Calculated properties

With r2SCAN+rVV10, we obtain for Bi2 Ca3 Pd1 Sn3 [P-62m, hexagonal] an absolute value of the nuclear quadrupole coupling constant of palladium of 23.3 MHz, a highest Pd NQR frequency of 6.98 MHz, a principal EFG component Vzz at the Sn site of -15.7 ×10²¹ V/m², a (Vxx − Vyy)/Vzz at the Sn site of 0.47, a principal EFG component Vzz at the Bi site of -68.6 ×10²¹ V/m² and a (Vxx − Vyy)/Vzz at the Bi site of 0.00.
With r2SCAN, we obtain for Fe2 Ni1 Si1 [I4/mmm, tetragonal] a CIE L* of 81, a color coordinate a* of 0.00, a b* (CIELAB color) of 7 and a C* (CIELAB color) of 7.
Calculations on Ni2 Sn3 [P6_3/mmc, hexagonal] with r2SCAN yield an average imaginary part of the interband relative permittivity (800–2500 nm) of 28.
With r2SCAN, we obtain for Pd1 S1 Se1 [C2/m, monoclinic] an average partial charge on palladium by Bader partitioning of 0.30 e, an average partial charge on selenium by Bader partitioning of -0.09 e and an average partial charge on sulfur by Bader partitioning of -0.21 e.
With r2SCAN+rVV10, we obtain for Cl3 Cs8 F3 O1 [R-3m, rhombohedral] an average partial charge on cesium by Bader partitioning of 0.83 e, an average partial charge on oxygen by Bader partitioning of -1.44 e, an average partial charge on chlorine by Bader partitioning of -0.85 e and an average partial charge on fluorine by Bader partitioning of -0.89 e.
With r2SCAN+U, we obtain for Cl2 Cu1 O2 Sr2 [I4/mmm, tetragonal] a largest sphere-integrated spin magnetic moment of 0.58 μB. In experiments on Cl2 Cu1 O2 Sr2 (I4/mmm), the ordered moment is 0.34 μB (K2NiF4 type, single crystal, for Cu, 10 K, neutron diffraction).
Calculations on Pd1 Sr2 [Pnma, orthorhombic] with r2SCAN yield an incompressibility of 30 GPa.
Calculations on Ca3 Nb1 Pd12 [P4/mmm, tetragonal] with r2SCAN yield a dip position in the reflection spectrum of 420 nm and a reflectance at the dip of 48 %.
With r2SCAN, we obtain for Al1 Ca6 Mg5 [Immm, orthorhombic] an average volume of calcium atoms by Bader partitioning of 17.7 Å³, an average volume of magnesium atoms by Bader partitioning of 41.0 Å³ and an average volume of aluminum atoms by Bader partitioning of 50.8 Å³.
With HSE06, we obtain for Au1 Co1 Pd4 [Pmmm, orthorhombic] a computed bandgap energy of 0.00 eV.
Calculations on Al1 Mn1 Zr1 [Imma, orthorhombic] with r2SCAN yield a 450 nm reflectance of 47 %, a 550 nm reflectance of 49 %, a 633 nm reflectance of 54 % and a 650 nm reflectance of 55 %.
Calculations on F8 O1 Sb2 [C2/m, monoclinic] with r2SCAN+rVV10 yield a Sb 5s orbital occupancy per atom of 0.6, an occupied Sb 5s band centre relative to the VBM of -8.57 eV, a Sb 5p orbital occupancy per atom of 0.9, an occupied Sb 5p band centre relative to the VBM of -5.26 eV, an O 2p orbital occupancy per atom of 5.2 and an occupied O 2p band centre relative to the VBM of -1.33 eV.
Calculations on Al2 Pt9 Sc1 [P4/mmm, tetragonal] with r2SCAN yield an average partial charge on scandium by Bader partitioning of 1.71 e, an average partial charge on platinum by Bader partitioning of -0.67 e and an average partial charge on aluminum by Bader partitioning of 2.15 e.
With r2SCAN+U, we obtain for Ba1 O10 U4 [I4/mmm, tetragonal] an O 2p orbital occupancy per atom of 4.7 and an occupied O 2p band center relative to the Fermi level of -4.19 eV.
Calculations on BeGeAs2 [I-42d] with r2SCAN shifted to the HSE06 gap yield an ordinary refractive index at 589 nm of 3.85 and a refractive index for 589 nm light polarised parallel to the c-axis of 3.77.
Calculations on Ba3 Ce2 N6 U1 [C2/m, monoclinic] with r2SCAN yield an average partial charge on barium by Bader partitioning of 1.21 e, an average partial charge on cerium by Bader partitioning of 1.95 e, an average partial charge on uranium by Bader partitioning of 2.35 e and an average partial charge on nitrogen by Bader partitioning of -1.65 e.
Calculations on Ag1 Pd4 Se8 [F-43m, cubic] with r2SCAN yield a shortest Pd–Se distance of 2.51 Å and a shortest Ag–Se distance of 2.56 Å.
Calculations on In2 Sn5 [Immm, orthorhombic] with r2SCAN yield a principal EFG component Vzz at the In site of -1.82 ×10²¹ V/m², a (Vxx − Vyy)/Vzz at the In site of 0.79, an absolute value of the nuclear quadrupole coupling constant of indium of 34.0 MHz and a highest In NQR frequency of 5.37 MHz.
Calculations on In4 Pt1 Ru1 Sr2 [Amm2, orthorhombic] with r2SCAN yield a product of resistivity and electron mean free path along the least favourable axis of 34.1 ×10⁻¹⁶ Ω m².
With r2SCAN, we obtain for Ni1 P1 Zr1 [P-6m2, hexagonal] a real part of the dielectric function at 633 nm of 6.6 and an imaginary relative permittivity (2nk) at 633 nm of 14.
With r2SCAN, we obtain for P2 Ru3 Si1 Zr3 [P-62m, hexagonal] an average partial charge on zirconium by Bader partitioning of 1.66 e, an average partial charge on ruthenium by Bader partitioning of -0.73 e, an average partial charge on silicon by Bader partitioning of -0.01 e and an average partial charge on phosphorus by Bader partitioning of -1.38 e.
With r2SCAN, we obtain for Ca2Fe2Ge2N [C2/m] a magnetization M of 0.00 μB per atom.
With r2SCAN, we obtain for Au4 Ca1 Ga1 Zn2 [R-3m, rhombohedral] an average volume per atom of 18.7 Å³ per atom.
Calculations on Al1 Au1 Hf2 [Amm2, orthorhombic] with r2SCAN yield a shortest Au–Al distance of 2.61 Å and a shortest Hf–Al distance of 2.87 Å.
Calculations on Ir4 Mg1 Sc3 [R-3m, rhombohedral] with r2SCAN yield an incompressibility of 173 GPa.
With r2SCAN, we obtain for filled skutterudite Co4SnSb12 an imaginary part of the interband dielectric function at 0.5 eV of 23, an imaginary part of the interband dielectric function at 0.75 eV of 25, an imaginary part of the interband dielectric function at 1 eV of 21, an imaginary part of the interband dielectric function at 1.25 eV of 25, an imaginary part of the interband dielectric function at 1.5 eV of 25 and an imaginary part of the interband dielectric function at 2 eV of 36.
Calculations on Y3Zr3TaN8 [R-3m] with r2SCAN yield a bare plasma frequency ωpl of 4.50 eV, a r.m.s. Fermi speed of 8.20 ×10⁵ m/s, a λ × ρ0 of 20.0 ×10⁻¹⁶ Ω m², a min. plasma freq. of 4.47 eV, a max. plasma freq. of 4.56 eV and a product of bulk resistivity and mean free path (ρ0λ) along the optimal axis of 19.1 ×10⁻¹⁶ Ω m².
Calculations on NiCu3Al2 [Cmmm] with r2SCAN yield a shortest Ni–Al distance of 2.43 Å and a shortest Cu–Cu distance of 2.53 Å.
With r2SCAN, we obtain for Ba2 Hf1 O6 Pd1 [Fm-3m, cubic] a highest O NQR frequency of 2.24 MHz.
With r2SCAN, we obtain for Al9 Co3 La2 [C2/c, monoclinic] a product of resistivity and electron mean free path along the least favourable axis of 45.4 ×10⁻¹⁶ Ω m².
With r2SCAN+rVV10, we obtain for BaTiSe3 [P63/mmc] an absolute value of the nuclear quadrupole coupling constant of titanium of 14.6 MHz, a highest Ti NQR frequency of 3.14 MHz, a principal EFG component Vzz at the Se site of -6.29 ×10²¹ V/m² and a (Vxx − Vyy)/Vzz at the Se site of 0.01.
With r2SCAN+rVV10, we obtain for C16H17ClO2Sn [Cc] a stiffness matrix element C46 of 0.5 GPa.